{"compound": "LaPt₂Ag₂", "space_group": "#69", "method": "DFT (PBEsol)", "density of states N(E) averaged over approximately EF ± 0.4 eV [states/eV per atom]": 0.390, "ω_max(Γ) of the simulation cell [1/cm]": 195.9}
{"compound": "TiHfSi₂", "space_group": "#26", "method": "DFT (PBEsol)", "E_form [eV atom⁻¹]": -0.85}